Computed values

Cu2 Pd9 W1 (space group P4/mmm) | r2SCAN | imaginary dielectric function ε<sub>2</sub> (interband only) at 3 eV 16 | imaginary dielectric function ε<sub>2</sub> (interband only) at 5 eV 5.6
Ir1 Sn1 Sr1 (space group C2/m) | r2SCAN | elastic modulus c<sub>11</sub> 70.0 GPa | elastic modulus c<sub>12</sub> 52.5 GPa | elastic modulus c<sub>13</sub> 30.6 GPa | elastic modulus c<sub>22</sub> 110 GPa | elastic modulus c<sub>23</sub> 24.6 GPa | elastic modulus c<sub>33</sub> 86.6 GPa